First-principles data

r2SCAN+rVV10 run on CF3COOH on fluorinated α-Al2O3(0001), bridging F density 15.3 × 10¹⁴ cm⁻², molecular adsorption, coverage 0.73 nm⁻² finished: surface deformation energy = 0.01 eV, energy cost of distorting the adsorbate from its free geometry to its adsorbed geometry = 0.01 eV, ΔE_int of the deformed adsorbate and slab = -0.38 eV, ΔE_c,nl on adsorption (nonlocal dispersion term) = -0.24 eV
r2SCAN+rVV10 run on COS adsorbed on bare Rh(111), coverage 1.01 per nm², intact (remark: at best metastable, as a reacted form is lower in r2SCAN+rVV10) finished: surface deformation energy = 0.07 eV, energy cost of distorting the adsorbate from its free geometry to its adsorbed geometry = 0.04 eV, ΔE_int of the deformed adsorbate and slab = -0.94 eV, ΔE_c,nl on adsorption (nonlocal dispersion term) = -0.29 eV, change in zero-point vibrational energy on adsorption = 0.00 eV, ω_max of the adsorbate (harmonic) = 2054 cm⁻¹
r2SCAN+rVV10 run on SiH4 on the monoclinic ZrO2(-111) facet, hydroxylated with 2.3 terminal and 2.3 bridging OH per nm² and carrying 2.3 H2O per nm², molecular adsorption, coverage 0.75 nm⁻² finished: surface deformation energy = 0.02 eV, energy cost of distorting the adsorbate from its free geometry to its adsorbed geometry = 0.02 eV, ΔE_int of the deformed adsorbate and slab = -0.42 eV, ΔE_c,nl on adsorption (nonlocal dispersion term) = -0.21 eV, change in zero-point vibrational energy on adsorption = 0.05 eV, ω_max of the adsorbate (harmonic) = 2291 cm⁻¹
r2SCAN+rVV10 run on MoCl5 adsorbed on the hydroxylated monoclinic HfO2 (-111) surface (2.3 terminal OH/nm² and 2.3 bridging OH/nm²), molecular adsorption, coverage 0.76 nm⁻² (remark: partly dissociated, with a bond stretched by over 18%; a bond of the surface opens) finished: surface deformation energy = 4.03 eV, energy cost of distorting the adsorbate from its free geometry to its adsorbed geometry = 2.44 eV, ΔE_int of the deformed adsorbate and slab = -9.64 eV, ΔE_c,nl on adsorption (nonlocal dispersion term) = -0.59 eV, change in zero-point vibrational energy on adsorption = 0.03 eV, ω_max of the adsorbate (harmonic) = 414 cm⁻¹
r2SCAN+rVV10 run on acetylacetone (enol) adsorbed on fluorinated rutile TiO2(110), with 5.2 terminal F and 5.2 bridging F per nm², molecular adsorption, coverage 0.87 nm⁻² (remark: the gap nearly closes, so it's sensitive to the cell and method; the surface is metastable, as it has a lower form) finished: surface deformation energy = 0.02 eV, energy cost of distorting the adsorbate from its free geometry to its adsorbed geometry = 0.01 eV, ΔE_int of the deformed adsorbate and slab = -0.59 eV, ΔE_c,nl on adsorption (nonlocal dispersion term) = -0.37 eV
r2SCAN+rVV10 run on Sn(NMe2)4 adsorbed on bare RuAl(110), coverage 1.00 per nm², intact (remark: partly dissociated, with a bond stretched by over 18%; at best metastable, as a reacted form is lower in r2SCAN+rVV10) finished: surface deformation energy = 0.68 eV, energy cost of distorting the adsorbate from its free geometry to its adsorbed geometry = 3.08 eV, ΔE_int of the deformed adsorbate and slab = -7.06 eV, ΔE_c,nl on adsorption (nonlocal dispersion term) = -1.27 eV
r2SCAN+rVV10 run on H2O adsorbed on fluorinated β-Ga2O3(010), with 2.9 terminal F and 8.7 bridging F per nm², coverage 0.73 per nm², intact (remark: the surface is metastable, as it has a lower form) finished: surface deformation energy = 0.41 eV, energy cost of distorting the adsorbate from its free geometry to its adsorbed geometry = 0.06 eV, ΔE_int of the deformed adsorbate and slab = -2.19 eV, ΔE_c,nl on adsorption (nonlocal dispersion term) = -0.12 eV, change in zero-point vibrational energy on adsorption = 0.13 eV, ω_max of the adsorbate (harmonic) = 3787 cm⁻¹
r2SCAN+rVV10 run on Zr(NEtMe)4 adsorbed on Si0.5Ge0.5(100)-(2×1), with one Cl on each dimer atom, coverage 0.41 per nm², intact (remark: the gap nearly closes, so it's sensitive to the cell and method; one random arrangement of the alloy) finished: surface deformation energy = 0.01 eV, energy cost of distorting the adsorbate from its free geometry to its adsorbed geometry = 0.07 eV, ΔE_int of the deformed adsorbate and slab = -0.77 eV, ΔE_c,nl on adsorption (nonlocal dispersion term) = -0.53 eV
r2SCAN+rVV10 run on CF3COOH on H-covered Co(0001) (θ_H = 1 ML, fcc hollows), molecular adsorption, coverage 1.19 nm⁻² (remark: at best metastable, as a reacted form is lower in r2SCAN+rVV10) finished: surface deformation energy = 0.00 eV, energy cost of distorting the adsorbate from its free geometry to its adsorbed geometry = 0.01 eV, ΔE_int of the deformed adsorbate and slab = -0.39 eV, ΔE_c,nl on adsorption (nonlocal dispersion term) = -0.29 eV
r2SCAN+rVV10 run on adsorbed GeH4 on β-Si3N4(0001) terminated with 6.0 F plus 6.0 NH per nm², molecular adsorption, coverage 0.67 nm⁻² finished: surface deformation energy = 0.00 eV, energy cost of distorting the adsorbate from its free geometry to its adsorbed geometry = 0.00 eV, ΔE_int of the deformed adsorbate and slab = -0.26 eV, ΔE_c,nl on adsorption (nonlocal dispersion term) = -0.17 eV, change in zero-point vibrational energy on adsorption = 0.04 eV, ω_max of the adsorbate (harmonic) = 2180 cm⁻¹
r2SCAN+rVV10 run on chlorine atom adsorbed on the clean (100) facet of MgO, adsorbate loading of 0.71 per nm² finished: surface deformation energy = 0.24 eV, ΔE_int of the deformed adsorbate and slab = -1.75 eV, ΔE_c,nl on adsorption (nonlocal dispersion term) = -0.11 eV, change in zero-point vibrational energy on adsorption = 0.02 eV, ω_max of the adsorbate (harmonic) = 194 cm⁻¹
r2SCAN+rVV10 run on N2O adsorbed on bare wurtzite ZnO(10-10), coverage 0.75 per nm², intact finished: surface deformation energy = 0.07 eV, energy cost of distorting the adsorbate from its free geometry to its adsorbed geometry = 0.01 eV, ΔE_int of the deformed adsorbate and slab = -0.62 eV, ΔE_c,nl on adsorption (nonlocal dispersion term) = -0.15 eV, change in zero-point vibrational energy on adsorption = 0.03 eV, ω_max of the adsorbate (harmonic) = 2373 cm⁻¹
r2SCAN+rVV10 run on C2H6 adsorbed on the bare (111) facet of Ni, molecular adsorption, coverage 1.20 nm⁻² finished: surface deformation energy = 0.00 eV, energy cost of distorting the adsorbate from its free geometry to its adsorbed geometry = 0.01 eV, ΔE_int of the deformed adsorbate and slab = -0.32 eV, ΔE_c,nl on adsorption (nonlocal dispersion term) = -0.21 eV
r2SCAN+rVV10 run on NH3 on bare CoSi2(111) terminated by a Si-Co-Si trilayer, molecular adsorption, coverage 0.91 nm⁻² finished: surface deformation energy = 0.06 eV, energy cost of distorting the adsorbate from its free geometry to its adsorbed geometry = 0.02 eV, ΔE_int of the deformed adsorbate and slab = -1.27 eV, ΔE_c,nl on adsorption (nonlocal dispersion term) = -0.16 eV, change in zero-point vibrational energy on adsorption = 0.13 eV, ω_max of the adsorbate (harmonic) = 3501 cm⁻¹
r2SCAN+rVV10 run on dicobalt hexacarbonyl tert-butylacetylene adsorbed on α-cristobalite SiO2(101) with 4.9 single silanols per nm², molecular adsorption, coverage 0.61 nm⁻² finished: surface deformation energy = 0.07 eV, energy cost of distorting the adsorbate from its free geometry to its adsorbed geometry = 0.02 eV, ΔE_int of the deformed adsorbate and slab = -0.95 eV, ΔE_c,nl on adsorption (nonlocal dispersion term) = -0.56 eV
r2SCAN+rVV10 run on HBr adsorbed on the bare (100) facet of Cu, molecular adsorption, coverage 0.99 nm⁻² (remark: at best metastable, as a reacted form is lower in r2SCAN+rVV10) finished: surface deformation energy = 0.00 eV, energy cost of distorting the adsorbate from its free geometry to its adsorbed geometry = 0.01 eV, ΔE_int of the deformed adsorbate and slab = -0.31 eV, ΔE_c,nl on adsorption (nonlocal dispersion term) = -0.16 eV, change in zero-point vibrational energy on adsorption = 0.01 eV, ω_max of the adsorbate (harmonic) = 2439 cm⁻¹